Simulation summary

1. CH₃OH* → CH₂OH* + H* on Ir(111) already carrying 2.9 × 10¹⁴ CH₂CHCH₂/cm², 1.03 nm² cell: RPBE//rev-vdW-DF2 (remark: it binds differently on the clean surface) energy of the transition state less that on the clean surface, both relative to the gas 0.69 eV
2. the reaction Ru(chd)(CO)3* → Ru(CO)3* + chd* on Ru(10-15) precovered with 5.9 O per nm², 1.69 nm² cell, chd: 1,3-cyclohexadiene: rev-vdW-DF2 (remark: this method missed its lab check on clean surfaces' barriers; the barrier may be far too high, as the path may not begin at the reactant's lowest pose; the layer rearranges into a higher form than its reference, and a lower one may exist; the search may have missed a lower arrangement of the layer; the clean surface was searched harder than the layer; DFT didn't follow the whole path; it binds differently on the clean surface; the clean surface's value is doubtful) energy of the transition state less that on the clean surface, both relative to the gas 2.25 eV
3. CH₃CH₂I* → CH₂CH₂I* + H* on Mo(110) already carrying 10.7 × 10¹⁴ CO/cm², 1.12 nm² cell: optB88-vdW//rev-vdW-DF2 (remark: the same calculation in rev-vdW-DF2 missed its lab check on clean surfaces' barriers; the barrier may be too high, as the path starts above the reactants' lowest state; the clean surface's value is doubtful; further bonds break past the saddle) energy of the transition state less that on the clean surface, both relative to the gas 2.20 eV
4. H abstraction from CH₃OH* forming CH₂OH* and H* on Rh(111) functionalized with 1.3 acac per nm², 1.57 nm² cell, acac: acetylacetonate: rev-vdW-DF2 (remark: this method missed its lab check on clean surfaces' barriers; the clean surface's cell may differ in width) energy of the transition state less that on the clean surface, both relative to the gas -0.22 eV